Calculated properties

Q: What does r2SCAN+rVV10 give for the reaction O-H* + O-Ga(OH)2* → (O)2Ga(OH)* + H2O (condensation; following O-H* + GaMe3 → O-GaMe2* + CH4 and then O-GaMe2* + H2O → O-GaMe(OH)* + CH4 and then O-GaMe(OH)* + H2O → O-Ga(OH)2* + CH4; the grafted Ga is bonded to one O and one OH of the surface) on OH-terminated amorphous SiO₂ (4.1 OH nm⁻²) (1.45 nm² cell) (remark: one patch of a glass that a learned potential made)?
A: The zero-point energy correction to the activation energy is -0.08 eV and the change in zero-point energy on reaction to the separated products is -0.07 eV.